Simulation summary

Crystal, Space group, Case, Theory, Cell spin magnetic moment [Bohr magnetons], Maximum local spin moment [Bohr magnetons]
Al2CoTeO8, Cmmm, "neutral oxygen-site vacancy (next to 2 Al and 1 Te), 24-atom cell", r²SCAN+rVV10, 8, 3.030